1. monoclinic C15H18ClNO in P21, #4: r2SCAN+rVV10 nitrogen 2p occupation number per atom 3.4, centroid of the occupied N 2p PDOS (E_VBM = 0) -4.99 eV, chlorine 3p occupation number per atom 5.1, centroid of the occupied Cl 3p PDOS (E_VBM = 0) -2.60 eV
2. monoclinic Ca2CeThP4 in P2/m, #10: HSE06 calculated band gap Eg 0.98 eV
3. C12H6Br2Cu2FeN8 in C2/c: r2SCAN+SOC electronic band gap at the r2SCAN+SOC level 1.13 eV
4. Cu6FeGeSe8 in F-43m: r2SCAN bulk elastic modulus 72 GPa